Calculated properties

compound, symmetry, theory, result
Hf2GaAl, P21/m, r2SCAN, quadrupole coupling size (Al) 6.52 MHz; highest NQR line (Al) 1.89 MHz
Y8GeAs3Te4, R-3m, r2SCAN+rVV10, quadrupole coupling size (As) 6.63 MHz; highest NQR line (As) 3.80 MHz
Eu2Ta2O7Cl2, C2/m, r2SCAN, quadrupole coupling size (Cl) 5.89 MHz; highest NQR line (Cl) 3.13 MHz
Eu3MnAlS7, P63, r2SCAN, quadrupole coupling size (Al) 1.26 MHz; highest NQR line (Al) 0.377 MHz
Rb2Cr2NpS6, C2/m, r2SCAN, quadrupole coupling size (Cr) 2.19 MHz; highest NQR line (Cr) 1.10 MHz
Na2TiV2O6, C2/m, r2SCAN+U, quadrupole coupling size (Ti) 12.9 MHz; highest NQR line (Ti) 2.72 MHz; field gradient Vzz (V) -6.13 ×10²¹ V/m²; field gradient's asymmetry (V) 0.86; quadrupole coupling size (V) 7.71 MHz; highest NQR line (V) 1.52 MHz
Ca3Cu2Zn2P4, P-3m1, r2SCAN, quadrupole coupling size (Zn) 4.95 MHz; highest NQR line (Zn) 1.49 MHz
MoCr2MnB4, Pmm2, r2SCAN, quadrupole coupling size (Mn) 7.06 MHz; highest NQR line (Mn) 2.12 MHz
BaSrMgSbAs, Cmc21, r2SCAN+rVV10, quadrupole coupling size (As) 47.8 MHz; highest NQR line (As) 25.6 MHz
Pt7Ge2Sb, I4/mmm, r2SCAN, quadrupole coupling size (Sb) 75.8 MHz; highest NQR line (Sb) 22.7 MHz
V2CoPt, P4/mmm, r2SCAN, quadrupole coupling size (Co) 16.6 MHz; highest NQR line (Co) 3.56 MHz
ZrOSCl6, P21/c, r2SCAN+rVV10, quadrupole coupling size (O) 7.81 MHz; highest NQR line (O) 2.33 MHz; field gradient Vzz (S) -18.1 ×10²¹ V/m²; field gradient's asymmetry (S) 0.05; quadrupole coupling size (S) 30.4 MHz; highest NQR line (S) 15.2 MHz